Compound & Symmetry & Case & Functional & Remark & ω_max(Γ) [cm-1] \\
\hline
ordered InP0.75As0.25 & P-4m2 & - & GFN1-xTB (tight binding) & without LO-TO splitting & 349 \\
RuCo & Pm-3m & using the CoFe cell parameters & PBEsol & without LO-TO splitting & 271 \\
ZrTaN2 & P-6 & - & PET-MAD-S 1.6 (machine-learned potential) & without LO-TO splitting & 709 \\
In2ZnS2Se2 & Cmm2 & - & LDA & without LO-TO splitting & 318 \\